FeAlN2 (Pna2_1, orthorhombic)
functional: r2SCAN
absolute ratio of negative- to positive-Grüneisen mode contributions to thermal expansion at 300 K, calculated with r²SCAN: 9 %

CoNi8 (I4/mmm, tetragonal)
functional: r2SCAN
net magnetization: 0.87 μB per atom

Rh2Te (Pnma, orthorhombic)
functional: PBEsol
ρ: 11.21 g/cm³
energy relative to competing phases: 105 meV atom⁻¹
DOS at EF: 0.28 per eV per atom

ordered Hg0.5Zn0.5SiAs2 (I-42m, tetragonal)
functional: r2SCAN
G: 38 GPa
modulus of elasticity: 97 GPa

Po2Te3 (P3m1, trigonal)
functional: r2SCAN+rVV10
atomic volume: 35.4 Å³/atom

YAl3N4 (P6_3mc, hexagonal)
functional: r2SCAN
ρ: 3.86 g/cm³
energy relative to competing phases: 178 meV atom⁻¹
energy of cohesion: 5.79 eV atom⁻¹

TaO(PO4) (P4/n, tetragonal)
functional: r2SCAN
ρ: 5.84 g/cm³
energy relative to competing phases: 20 meV atom⁻¹
energy of cohesion: 6.44 eV atom⁻¹

Cs4B6Sb11 (C2/m)
functional: HSE06
net magnetization: 0.00 μB per atom

TcI3 (Pmmn, orthorhombic)
functional: r2SCAN+rVV10
site magnetic moment (max.): 1.17 Bohr magnetons
μ0M: 0.00 T
energetic preference for ferromagnetism over the lowest-lying alternative ordering: -74 meV per magnetic atom

TcF4 (I4/mmm, tetragonal), temperature: 300
functional: r2SCAN+rVV10
remark: without scattering by spins
lattice thermal conductivity along the most conductive direction at 300 K (BTE, r2SCAN): 9.77 W/mK
r2SCAN-BTE orientationally averaged lattice thermal conductivity at 300 K in the isotopically pure limit: 7.48 W/mK
r2SCAN-BTE κl ∥ a at 300 K: 9.77 W/mK
lattice contribution to the thermal conductivity along b at 300 K (Boltzmann transport, r2SCAN meta-GGA): 9.77 W/mK
c-axis lattice thermal conductivity at 300 K from the Boltzmann transport equation with r2SCAN: 2.89 W/mK

Bi3AsTe3 (P2_1/m, monoclinic)
functional: r2SCAN+rVV10
atomic volume: 33.4 Å³/atom

Ni3P-type Ta3Ge, (210) facet
functional: r2SCAN
surface energy: 2.47 J m⁻²

LiCuO2 (R-3m, rhombohedral)
functional: r2SCAN+U with the gap of HSE06, with independent particles
extinction coefficient k of the film at 365 nm: 2.02
index of refraction of the film at 365 nm: 3.99

PtSe2 (R-3m)
functional: DD-r2SCANH with spin-orbit coupling
calculated band gap: 1.22 eV
experiment: PtSe2 (1T, P-3m1): band gap = 0.62 eV (film, bilayer, scanning tunneling spectroscopy)

Bi2SiTeO8 (P-1, triclinic)
functional: r2SCAN+rVV10 with the gap of HSE06, with independent particles
max. principal optical refractive index extrapolated to zero photon energy: 2.25
Wemple–DiDomenico oscillator energy: 8.3 eV

Dy2Ni2Pb (P4/mbm, tetragonal)
functional: phonons alone in r2SCAN, at 300 K
electronic mean free path ℓ at T = 300 K calculated with r²SCAN: 5.8 nm

Na4B5C5 (Cm, monoclinic)
functional: r2SCAN
logarithmic average phonon frequency ω_log in r2SCAN: 51.5 meV
clean-limit London penetration depth (r2SCAN): 78 nm
intrinsic coherence length ξ0 from r²SCAN: 6 nm
Fermi-surface variation of the superconducting energy gap Δ calculated with r2SCAN: 177 %
electron–phonon coupling constant times mean square phonon energy in r2SCAN: 5273 meV²

Ti3NbB3O13 (R3, rhombohedral)
functional: r2SCAN, of the electrons alone, at long wavelengths
birefringence: 0.085
refractive index n: 2.178

ScHfIrPtSb2 (R3m)
functional: r2SCAN
formation energy: -1.16 eV atom⁻¹

Na2LiSrCa2Mg3Sb2PTe3 (Cm, monoclinic)
functional: TASK
TASK-calculated energy separation between the lowest direct gap and the fundamental gap: 0.30 eV

Ba2SiSb2As2 (Fdd2, orthorhombic)
functional: r2SCAN
ρ: 5.06 g/cm³
energy relative to competing phases: 45 meV atom⁻¹
energy of cohesion: 3.60 eV atom⁻¹

BeB2 (P6/mmm, hexagonal)
functional: r2SCAN
ρ: 2.38 g/cm³
energy relative to competing phases: 253 meV atom⁻¹
energy of cohesion: 5.25 eV atom⁻¹
DOS at EF: 0.15 per eV per atom
experiment: BeB2 (phase not stated): density = 2.42 g/cm³ (pycnometry)

CaGe (Pnma, orthorhombic), spin-orbit: if heavy
functional: r2SCAN with the coupling to phonons
electronic heat capacity coefficient calculated with r2SCAN, after any correction for spin-orbit interaction: 2.07 mJ/(mol K²)

ordered CdSb0.25P0.75 (Pc, monoclinic)
functional: r2SCAN+rVV10
net magnetization: 0.00 μB per atom